{"compound": "Mn(HCO2)2", "space_group": "P21/c", "method": "r2SCAN+U+rVV10", "density [g/cm³]": 2.61, "energy above competing phases [meV/atom]": 164}
{"compound": "Pd3Ga", "space_group": "I4/mcm", "method": "PBE", "density [g/cm³]": 10.64, "energy above competing phases [meV/atom]": 12, "cohesive energy [eV/atom]": 3.92, "states at Fermi level [per eV per atom]": 0.60}
{"compound": "Ag2LaLuS4", "space_group": "P-1", "method": "r2SCAN", "density [g/cm³]": 5.78, "energy above competing phases [meV/atom]": 29, "cohesive energy [eV/atom]": 4.78}
{"compound": "NaScZrS4", "space_group": "P2_1/m", "method": "r2SCAN", "density [g/cm³]": 2.99, "energy above competing phases [meV/atom]": 0, "cohesive energy [eV/atom]": 5.15}
{"compound": "ClF5", "space_group": "Pnma", "method": "r2SCAN", "density [g/cm³]": 2.51, "energy above competing phases [meV/atom]": -203, "cohesive energy [eV/atom]": 1.61}
{"compound": "Zn3Ni3Co2Se8", "space_group": "P-4", "method": "r2SCAN", "density [g/cm³]": 5.47, "energy above competing phases [meV/atom]": 84, "cohesive energy [eV/atom]": 3.45, "states at Fermi level [per eV per atom]": 0.28}
{"compound": "ZrPtPb", "space_group": "F-43m", "method": "PBE", "density [g/cm³]": 11.90, "energy above competing phases [meV/atom]": 14, "cohesive energy [eV/atom]": 5.61}
{"compound": "CaFe2Ge2", "space_group": "C2/m", "method": "r2SCAN", "density [g/cm³]": 5.75, "energy above competing phases [meV/atom]": 51, "cohesive energy [eV/atom]": 4.14}
{"compound": "NaLi7", "space_group": "Fm-3m", "method": "r2SCAN", "density [g/cm³]": 0.64, "energy above competing phases [meV/atom]": 24, "cohesive energy [eV/atom]": 1.49, "states at Fermi level [per eV per atom]": 0.46}
{"compound": "CaFe2PdO6", "space_group": "C2/c", "method": "r2SCAN", "density [g/cm³]": 4.83, "energy above competing phases [meV/atom]": 45, "cohesive energy [eV/atom]": 4.92}
{"compound": "RbNiCrF6", "space_group": "F-43m", "method": "r2SCAN", "density [g/cm³]": 4.18, "cohesive energy [eV/atom]": 4.38}
{"compound": "K3AuSn2O3", "space_group": "P-3m1", "method": "vdW-DF3-opt2", "density [g/cm³]": 4.67, "energy above competing phases [meV/atom]": 46}
{"compound": "Li2HgS2", "space_group": "I4/mmm", "method": "PBEsol", "density [g/cm³]": 3.52}
{"compound": "NaSc(CO3)2", "space_group": "P-4m2", "method": "r2SCAN", "density [g/cm³]": 1.92, "cohesive energy [eV/atom]": 5.91}
{"compound": "spinel Y2MgS4", "method": "r2SCAN", "density [g/cm³]": 3.17, "energy above competing phases [meV/atom]": 11, "cohesive energy [eV/atom]": 5.30, "measured": "Y2MgS4 (α, Yb3S4 type, Pnma): density = 3.64 g/cm³ (low-temperature modification, X-ray)"}
{"compound": "HgAlCrF5", "space_group": "Imma", "method": "r2SCAN+U", "density [g/cm³]": 4.62, "energy above competing phases [meV/atom]": 44}
{"compound": "KMnTe2", "space_group": "I-4m2", "method": "r2SCAN", "density [g/cm³]": 4.31, "cohesive energy [eV/atom]": 2.89, "states at Fermi level [per eV per atom]": 0.384}
{"compound": "Sc(SO4)Cl", "space_group": "P4/nmm", "method": "r2SCAN+rVV10", "density [g/cm³]": 2.77, "cohesive energy [eV/atom]": 5.18}
{"compound": "lead(II) sulfide", "space_group": "P2_1/m", "method": "r2SCAN", "density [g/cm³]": 4.80, "cohesive energy [eV/atom]": 3.46, "measured": "PbS (Fm-3m): cohesive energy = 570 kJ/mol (heats of formation); PbS (cubic, Fm-3m): density = 7.59 g/cm³ (293 K)"}
{"compound": "SrO2", "space_group": "I4/mmm", "method": "r2SCAN", "density [g/cm³]": 4.76, "cohesive energy [eV/atom]": 4.58, "measured": "density = 4.71 g/cm³ (tetragonal, X-ray density)"}
{"compound": "SrGeO3", "space_group": "P212121", "method": "PBE", "density [g/cm³]": 4.43, "energy above competing phases [meV/atom]": 37, "cohesive energy [eV/atom]": 5.21, "measured": "SrGeO3 (triclinic, P-1): density = 4.47 g/cm³ (direct density measurement)"}
{"compound": "phosphorus oxynitride", "space_group": "Cc", "method": "r2SCAN", "density [g/cm³]": 2.90, "energy above competing phases [meV/atom]": 30, "cohesive energy [eV/atom]": 4.93}
{"compound": "Ta4MoCN4", "space_group": "Amm2", "method": "r2SCAN+rVV10", "density [g/cm³]": 13.86, "energy above competing phases [meV/atom]": 18, "cohesive energy [eV/atom]": 7.79, "states at Fermi level [per eV per atom]": 0.06}
{"compound": "HgNi(CN)2", "space_group": "C2", "method": "r2SCAN+rVV10", "density [g/cm³]": 6.05, "cohesive energy [eV/atom]": 4.67}
{"compound": "Ti2AgAl", "space_group": "I4/mmm", "method": "optB86b-vdW", "density [g/cm³]": 5.88, "energy above competing phases [meV/atom]": 64, "states at Fermi level [per eV per atom]": 1.38}
{"compound": "KCuF4", "space_group": "Pnma", "method": "r2SCAN+rVV10", "density [g/cm³]": 3.55, "energy above competing phases [meV/atom]": -16, "cohesive energy [eV/atom]": 3.67}
{"compound": "Rb2TaSbO6", "space_group": "C2/m", "method": "r2SCAN", "density [g/cm³]": 5.68, "energy above competing phases [meV/atom]": 1, "cohesive energy [eV/atom]": 5.20}
{"compound": "Sr2CaWO6", "space_group": "P21/c", "method": "r2SCAN", "density [g/cm³]": 5.93, "energy above competing phases [meV/atom]": -43, "cohesive energy [eV/atom]": 6.13}
{"compound": "FeClF2", "space_group": "P4_2/mnm", "method": "r2SCAN+U", "density [g/cm³]": 3.54}
{"compound": "CsCuCl2", "space_group": "P-6m2", "method": "PBE", "density [g/cm³]": 2.34, "energy above competing phases [meV/atom]": 10, "cohesive energy [eV/atom]": 3.02}
{"compound": "Pb2RuI6", "space_group": "P2_1/c", "method": "r2SCAN+rVV10", "density [g/cm³]": 6.90, "energy above competing phases [meV/atom]": 47, "cohesive energy [eV/atom]": 2.89}
{"compound": "LiFe4AlO8", "space_group": "C2/m", "method": "r2SCAN+U", "density [g/cm³]": 4.55}